{"compound": "orthorhombic Cr-Ru compound CrRu2(100) surface", "space_group": "Pnma, No. 62", "system": "10.3 Å film", "method": "LDA", "work function [eV]": 4.48}
{"compound": "Sr-Ag-In compound SrAg2In5", "system": "(010) slab, about 12 Å thick (on the ordered crystal's own axes), with Ga for the outermost In", "method": "HSE06", "work function [eV]": 4.15}
{"compound": "orthorhombic vanadium cobalt nickel silicide VCo2NiSi5(100) surface", "space_group": "Imm2, No. 44", "system": "7.5 Å film", "method": "r2SCAN", "work function [eV]": 4.80}
{"compound": "Ru-Pt compound RuPt3", "system": "(110) slab, about 10 Å thick ({100} on the underlying cubic axes)", "method": "r2SCAN", "work function [eV]": 5.50}
{"compound": "hexagonal ordered Sc2Ga0.5Al0.5N(11-20) surface", "space_group": "P-6m2, No. 187", "system": "6.4 Å film", "method": "HISS", "work function [eV]": 2.89}
{"compound": "rhombohedral Ru-Pt-Ag compound Ru2PtAg(11-20) surface", "space_group": "R3m, No. 160", "system": "6.8 Å film", "method": "PBEsol", "work function [eV]": 4.64}
{"compound": "WMo2Al8", "space_group": "C2/m", "system": "(100) surface, 13.5 Å film", "method": "mBEEF", "work function [eV]": 4.18}
{"compound": "hexagonal scandium iron indium germanide Sc3FeIn3Ge2(10-10) surface", "space_group": "P-62m, No. 189", "system": "18.3 Å film", "method": "PBEsol", "work function [eV]": 3.58}
{"compound": "Ta-Ir compound TaIr", "system": "(101) slab, about 11 Å thick ({210} on the underlying cubic axes), with Co for the outermost Ir", "method": "HSE06", "work function [eV]": 4.58}
{"compound": "cubic Nb-Mn-Ru-Ir compound NbMnRuIr(110) surface", "space_group": "F-43m, No. 216", "system": "6.5 Å film", "method": "r2SCAN", "work function [eV]": 4.67}
{"compound": "Ir4Ni5", "space_group": "I4/mmm", "system": "(110) surface, 5.5 Å film", "method": "r2SCAN", "work function [eV]": 5.19}
{"compound": "tetragonal Ti-Ni compound Ti3Ni5(110) surface", "space_group": "P4/mmm, No. 123", "system": "6.5 Å film", "method": "r2SCAN", "work function [eV]": 4.31}